Simulation summary

Within PET-MAD, in a cluster expansion on structures that the potential relaxed and DFT didn't, Mo3Al2Ge4 (C2, #5) (pair: Al Ge) is found to have a share of antisites at 1000 K by a learned potential's cluster expansion of 66.7 % and an ordering energy by a learned potential's cluster expansion of 13 meV per atom.

Mn2PdRhTe2 (P-4m2) (pair: Pd Rh) was studied in PET-OMATPES, in a cluster expansion on structures that the potential relaxed and DFT didn't, where its share of antisites at 1000 K by a learned potential's cluster expansion equals 50 % and its ordering energy by a learned potential's cluster expansion equals 0.0 meV per atom.

Pt6AlSn (Fm-3m) (pair: Al Sn) was studied in PET-MAD, in a cluster expansion on structures that the potential relaxed and DFT didn't, where its share of antisites at 1000 K by a learned potential's cluster expansion equals 50 % and its ordering energy by a learned potential's cluster expansion equals -14 meV per atom.